{"formula": "La2CoHfO6", "sg": "P21/c", "xc": "r2SCAN+U", "La RMS displacement per axis at 0 K [angstrom]": 0.034, "Co RMS displacement per axis at 0 K [angstrom]": 0.040, "Hf RMS displacement per axis at 0 K [angstrom]": 0.028, "O RMS displacement per axis at 0 K [angstrom]": 0.058}